Computed values

compound	space group	system	functional	remark	result
Bi5SbSeTe8	-	nanosheet, +1% biaxial strain in its plane	revPBE+D3(BJ)	-	hole effective mass m_h* harmonically averaged over directions 0.682 m0
Mg2SnSiN4	I-4	-1% biaxial strain in the (001) plane	PBE+D3	-	hole effective mass m_h* harmonically averaged over directions 1.119 m0
PbAl2HfO6	Imm2	-	GGA-PBE	-	hole effective mass m_h* harmonically averaged over directions 1.299 m0
In4GeO8	C2/m	-	r²SCAN	doubtful	hole effective mass m_h* harmonically averaged over directions 5.337 m0
TiSiC2	P3m1	-	LDA	-	hole effective mass m_h* harmonically averaged over directions 0.770 m0
In2Al3As5	C2	+1% biaxial strain in the (001) plane	PBE+D3(BJ)	-	hole effective mass m_h* harmonically averaged over directions 0.128 m0
GeSc4Te7	P-3m1	+1.6% biaxial strain in the (0001) plane	vdW-DF-cx	-	hole effective mass m_h* harmonically averaged over directions 0.500 m0; E_strained − E_unstrained 4.108 meV atom⁻¹; average in-plane normal stress (+ tensile, − compressive) 1.264 GPa
YLuO3	P3m1	-2% biaxial strain in the (0001) plane	SCAN	-	hole effective mass m_h* harmonically averaged over directions 0.951 m0
Sn5O6	P21/c	+3.6% uniaxial strain along [001]	rev-vdW-DF2	doubtful	hole effective mass m_h* harmonically averaged over directions 0.800 m0
Sn4S5Se3	R3m	+1.6% biaxial strain in the (0001) plane, other dimensions held	LDA	doubtful	hole effective mass m_h* harmonically averaged over directions 0.901 m0
Ga3AlP4	Amm2	at 6 GPa	PBE+D3	-	hole effective mass m_h* harmonically averaged over directions 0.252 m0
β-Na3SbS4	-	-	GGA-PBE	-	hole effective mass m_h* harmonically averaged over directions 1.004 m0